* monoclinic GeIrSe (P2₁): G0W0@r²SCAN (with r²SCAN's spin-orbit coupling added) minimum vertical band gap from one-shot GW with spin-orbit coupling 1.17 eV, calculated difference between the direct and fundamental band gaps (G0W0+SOC) 0.00 eV